Si-Si + N complex at a regular bond near the SiO2/Si(001) interface, 0.2 Å deep in a-SiO2, measured from interface 2; r²SCAN (remark: one site in one model; shallow levels aren't counted; the defect moves or rebonds away from this site); stable charge with the Fermi level at the VBM of Si: 1 e; stable charge with the Fermi level at the CBM of Si: 0.00 e
HCOOH* → HCO* + OH* on CO-precovered Ru(10-15) (8.9 CO/nm²), simulation cell of 1.35 nm² in the surface plane; r²SCAN+rVV10//rev-vdW-DF2 (remark: not checked against measurements; the layer rearranges into a higher form than its reference, and a lower one may exist; the search may have missed a lower arrangement of the layer); reaction energy (each species adsorbed separately): -0.51 eV
α-AlF3 (11-20), ligand transfer F* + SiHCl(CH3)2 → Cl* + SiHF(CH3)2, which hands Cl to a top Al atom (originally bonded to 5 F), lateral cell area of 1.39 nm²; r²SCAN+rVV10 (remark: not checked against measurements; the ligand ends on another atom); reaction energy (from the separated reactants to the separated products): -0.12 eV; desorption energy of the gaseous product: 0.61 eV
F at a regular Si–Si bond near the interface of SiO2 on Si0.5Ge0.5(001) held at the Si lattice constant by strain, 1.6 angstroms inside the Si0.5Ge0.5 from interface 1; r²SCAN (remark: one site in one model; its depth differs with its charge; not checked against measurements); binding energy (positive if bound) relative to a free F atom (Fermi level at mid-gap of Si0.5Ge0.5): 4.00 eV; binding energy (positive if bound) relative to a free F atom (Fermi level at the CBM of Si0.5Ge0.5): 4.21 eV
a-HfO2 (6.7 OH/nm²), surface O atom (bonded to 3 Hf, and to Al of the adsorbate; 2.5 Å below the adsorbate-free surface's top heavy atom) beside intact adsorbed AlHMe2, adsorbate coverage of 0.84 per nm²; HSE06 ΔSCF on r²SCAN+rVV10 geometries (remark: its lab check passed, but had no case like this; one small patch, and a learned potential made the glass); core-level O 1s binding energy (from the vacuum level of the adsorbate-free surface, calibrated to one measured line): 535.09 eV; core-level O 1s binding-energy shift (relative to the substrate's own line): 0.75 eV
wurtzite aluminum nitride, pair made of an aluminum vacancy and substitutional sulfur on the nitrogen site (V_Al–S_N), charge 0, spin 1, about Cs symmetry, nucleus: N with 4 Al at 1.89 to 1.90 Å, 2.9 Å from the atom with the most spin, mean of 2 alike, the lower in isotropic coupling's size of 2 such; DD-PBE0 on HSE06 geometries; isotropic ¹⁴N hyperfine coupling a: 1.71 MHz; axial ¹⁴N hyperfine coupling b (A∥ = a + 2b): 0.91 MHz; quadrupole coupling eQVzz/h of ¹⁴N: -0.04 MHz; net spin on the atom (in its Voronoi cell): 0.030 electrons
product complex of the gas-phase ligand exchange AlHCl2 + AlH3 → AlH2Cl + AlH2Cl, spin-zero state; PBE0-D3(BJ)//ωB97X-D3(BJ) (remark: not checked against measurements); enthalpy at 298 K relative to the separated reactants: -134.2 kJ/mol
amorphous In-Zn-O with In:Zn = 2:1, O atom (bonded to 2 In and 1 Zn; to 3 In and 1 Zn without the defect; 1.90 Å from the defect) at an O vacancy holding one H (charge +1; as H on metal; the missing O was bonded to 3 In and 1 Zn; nearest metals In at 2.3 Å, In at 2.4 Å, In at 2.4 Å, Zn at 2.7 Å and In at 2.9 Å); r²SCAN (remark: not checked against measurements; a learned potential made the glass; the structure isn't a minimum in HSE06; includes a lasting rearrangement of the glass; without the cell's charged background, about 0.2 eV higher per unit of positive charge; with the core hole its sign may differ); initial-state O 1s binding-energy shift (relative to its element's mean in the defect-free film): 0.02 eV; initial-state O 1s binding-energy shift (relative to the same atom without the defect): 0.05 eV
ordered Hf0.5Zr0.5O2 (Pc, no. 7), pair made of substitutional titanium on the hafnium site and substitutional scandium on the hafnium site (Ti_Hf–Sc_Hf), polar orthorhombic phase, Hf and Zr in alternate (001) planes, charge 0, spin 1/2, about C1 symmetry, nucleus: O with 1 Sc at 2.16 Å, 1 Ti at 2.16 Å, 1 Zr at 2.28 Å and 2 O at 2.40 to 2.48 Å, with the most spin; DD-PBE0 on HSE06 geometries (remark: a lower, rearranged state exists); isotropic ¹⁷O hyperfine coupling a: -45.7 MHz; axial ¹⁷O hyperfine coupling b (A∥ = a + 2b): -116 MHz; quadrupole coupling eQVzz/h of ¹⁷O: -12.6 MHz; net spin on the atom (in its Voronoi cell): 0.769 electrons
Si(100)-(2×1) surface made up of H–Si–Si–NH2 dimers with all NH2 groups on one side of the row, band of the rock of NH2 bonded to Si (3 modes per cell) at the reacting site after the step N-H* + MoO2Cl2 → N-MoO2Cl* + HCl, lateral cell size 1.2 nm²; r²SCAN+rVV10 (remark: the product may have lower forms); harmonic wavenumber (intensity-weighted mean): 848 cm-1; harmonic wavenumber with D in place of H: 648 cm-1
short-circuited Ru(0001)/HfO2(111)/Ru(0001) capacitor with a polar Pca2_1 film, 6 cation planes thick, hcp Ru strained to fit the film, abrupt single-domain model, polarization counted from cubic fluorite, with 1/2 O added for each outermost cation at its top interface, at the top electrode; LDA on r²SCAN+rVV10 geometries (remark: the same calculation in r2SCAN+rVV10 missed its lab check; includes any change in the interface's bonding); change in the electron barrier on polarization switching (pointing away from the electrode minus toward it): -0.11 eV
metathesis reaction InCl3 + BBr3 → InBrCl2 + BBr2Cl in the gas phase; ωB97M-V//ωB97X-D3(BJ) (remark: not checked against measurements); reaction enthalpy at 298 K: -30.4 kJ/mol; Gibbs energy of reaction at 100 °C and 1 bar: -36.5 kJ/mol; Gibbs energy of reaction at 200 °C and 1 bar: -38.0 kJ/mol; Gibbs energy of reaction at 300 °C and 1 bar: -39.6 kJ/mol; Gibbs energy of reaction at 400 °C and 1 bar: -41.1 kJ/mol